Simulation summary

Pt5SSe6Te3 (space group P3m1) (-1% biaxial strain in the (0001) plane) was studied in r2SCAN+D3(BJ), where its lattice constant a equals 3.770 Å, its density equals 9.346 g/cm³, its mean distance to the nearest neighbour equals 2.548 Å, its shortest distance from Pt to its first shell of neighbours equals 2.457 Å and its longest distance from Pt to its first shell of neighbours equals 2.652 Å.

tin ditelluride (space group P6_3mc, No. 186) was studied in PBE+D3(BJ), where its bulk modulus equals 48 GPa.

ordered Sn0.25Ge0.625Si0.125 (space group Pm, No. 6) (+3% uniaxial strain along [100]) was studied in PBEsol, where its lattice constant a equals 7.394 Å, its lattice constant b equals 4.096 Å, its lattice constant c equals 13.53 Å, its density equals 5.096 g/cm³, its mean distance to the nearest neighbour equals 2.504 Å and its shortest distance from Ge to its first shell of neighbours equals 2.451 Å.

In2GaYN4 (space group Pm) (+2% uniaxial strain along [001]) was studied in r²SCAN, where its lattice constant a equals 5.468 Å, its lattice constant b equals 3.499 Å, its lattice constant c equals 6.322 Å, its density equals 6.101 g/cm³, its mean distance to the nearest neighbour equals 2.077 Å and its shortest distance from In to its first shell of neighbours equals 2.157 Å.